DFT results

rev-vdW-DF2 run on CH3CCC(CH3)O adsorbed on Mo(110) finished: nearest-neighbour C_ads–Mo_surf distance = 2.13 angstrom, nearest-neighbour O_ads–Mo_surf distance = 2.17 angstrom, longest C-C bond length in the adsorbate = 1.52 angstrom, C–O bond distance in the adsorbate = 1.44 angstrom